r2SCAN predicts that Ge2Si (P3m1) (uniaxial strain ε = -2% along [11-20]) has a computed bandgap energy of 0.17 eV.

PBE predicts that Ag2Te (F-43m) (0.5 GPa) (remark: doubtful: the average over energy may be far from the value at the Fermi level itself, and can even change the other way) has a DOS near E_F (about ±0.2 eV) of 0.112 states/eV per atom.

PBE+D3(BJ) predicts that gamma-InSe (R3m) (uniaxial strain ε = -1% along [11-20]) has a computed bandgap energy of 0.35 eV. As measured, unstrained InSe (rhombohedral, R3m) has a band gap of 1.32 eV (indirect).

revPBE predicts that PbSnSbBi (R3m) has a DOS near E_F (about ±0.2 eV) of 0.487 states/eV per atom and an average v_F of 6.047 10⁵ m/s.

PET-OMAD-S (machine-learned potential) predicts that ZrSi5N8 (I-4) (+1.5% biaxial strain in (001), no Poisson relaxation) has a strain-induced change in total energy of 7.512 meV/atom and an average of the two in-plane principal stresses (tension taken as positive) of 7.421 GPa.

PBEsol predicts that zinc-blende SnC has a computed bandgap energy of 0.81 eV.

PET-OMat-S (machine-learned potential) gives ordered Zr0.4Ti0.6N (R-3m) an atomic volume of 10.6 Å^3/atom.

PBEsol predicts that Ni3Co3FePt (P4mm) (remark: doubtful) has a magnetization M of 1.28 μB per atom.